Computed values

crystal  space group  method  result
ScUBr$_{6}$  C2/m  r2SCAN+rVV10  U spin moment magnitude (with SOC) 2.60 Bohr magnetons
CaLaCr$_{2}$O$_{6}$  Pmn2$_{1}$  r2SCAN+U  ΔE$_{hull}$ 23 meV atom⁻¹; mass density 5.64 g/cm^3
NaGdP2S6  P-1  r2SCAN  effective hole mass 4° away from the [11$\bar{1}$] direction 1.1 m_e; effective hole mass 17° away from the [101] direction 2.7 m_e; effective hole mass 16° away from the [1$\bar{1}$0] direction 9.6 m_e
Gd$_{3}$Co$_{11}$B$_{4}$  P6/mmm  r2SCAN  avg. Bader charge (Gd) 1.46 e; avg. Bader charge (Co) -0.21 e; avg. Bader charge (B) -0.51 e
Ti$_{2}$PtAuAl$_{2}$  P$\bar{6}$m2  r2SCAN  bare conduction-electron plasma energy E$_{p}$ 3.92 eV; minimum Drude plasma frequency over polarization directions 3.40 eV; position of the lowest plasmon resonance 15.86 eV; plasmonic quality factor −ε$_{1}$/ε$_{2}$ at 633 nm 0.00; absorptance averaged over the solar spectrum in the opaque limit 45 %; daylight transmittance of a 10 nm film 26 %
K3PmBi2Se6  C2/m  r2SCAN+rVV10  conduction-band effective mass along a 0.40 m_e; electron effective mass along b 0.41 m_e; effective electron mass along c* 6.4 m_e
Cu$_{2}$InRuO$_{6}$  P$\bar{1}$  HSE06  calculated minimum direct band gap 2.24 eV
YNiHf$_{2}$N$_{4}$  Cmcm  r2SCAN  Y 4d PDOS per atom integrated over occupied states 1.5; occupied Y 4d band centre relative to E$_{F}$ -3.69 eV; Ni 3d PDOS per atom integrated over occupied states 8.5; occupied Ni 3d band centre relative to E$_{F}$ -2.42 eV; Hf 5d PDOS per atom integrated over occupied states 2.1; occupied Hf 5d band centre relative to E$_{F}$ -4.11 eV
CaPdAg3  P21/m  r2SCAN  average volume of calcium atoms by Bader partitioning 12.6 Å3; average volume of palladium atoms by Bader partitioning 20.7 Å3; average volume of silver atoms by Bader partitioning 20.4 Å3
hexagonal Bi$_{2}$Ge$_{2}$Te$_{5}$  -  r2SCAN+rVV10  absorptance averaged over the solar spectrum in the opaque limit 36 %; daylight transmittance of a 10 nm film 7 %; width of the hyperbolic region 0.00 eV; ⟨ε$_{2}$^inter⟩ (800–2500 nm) 24
Sc$_{4}$Zn$_{2}$Ga$_{5}$  P2/m  r2SCAN  interband imaginary permittivity ε″ at 3 eV 15; interband imaginary permittivity ε″ at 5 eV 10
LiAuI$_{6}$  P$\bar{1}$  r2SCAN+rVV10 shifted to the HSE06 gap  refractive index extrapolated to infinite wavelength 2.80; high-frequency dielectric constant 7.82; RI at 589 nm 2.46; long-wavelength birefringence 0.709; 589 nm birefringence 1.072; direct absorption onset at α = 1 μm⁻¹ 1.44 eV